Calculated properties

Task: estimate the HSE result for V2TaSn (No. 63) (under biaxial strain of -2.25% in the (001) plane, other dimensions fixed).
Answer: electronic density of states near the Fermi level (within about 0.2 eV) 0.546 states/eV per atom, total energy per atom referenced to zero strain 21.67 meV atom⁻¹ and mean biaxial stress (tension positive) -9.796 GPa

Q: What does LDA give for V2B3 (No. 63) (ε_[100] = +2%, uniaxial)?
A: The electronic density of states near the Fermi level (within about 0.2 eV) is 0.410 states/eV per atom.

Q: What does GGA-PBEsol give for NbCo5 (No. 216) (at 6 GPa)?
A: The electronic density of states near the Fermi level (within about 0.2 eV) is 1.603 states/eV per atom, the degree of spin polarisation around EF is -66.78 % and the largest on-site spin moment is 1.548 μB.

Q: What does HSE give for Cd2CoSn (No. 194)?
A: The electronic density of states near the Fermi level (within about 0.2 eV) is 0.245 states/eV per atom.

Task: estimate the r²SCAN result for CsCu4S3 (No. 123) (remark: doubtful: the average over energy may be far from the value at the Fermi level itself, and can even change the other way).
Answer: electronic density of states near the Fermi level (within about 0.2 eV) 0.510 states/eV per atom

Q: What does HSE give for Mg4PtZnGe2 (No. 187)?
A: The electronic density of states near the Fermi level (within about 0.2 eV) is 0.288 states/eV per atom.

Task: estimate the r²SCAN result for InSnSb2 (R-3m) (remark: doubtful).
Answer: electronic density of states near the Fermi level (within about 0.2 eV) 0.488 states/eV per atom

Q: What does WC give for YAlGe (No. 63)?
A: The electronic density of states near the Fermi level (within about 0.2 eV) is 0.269 states/eV per atom.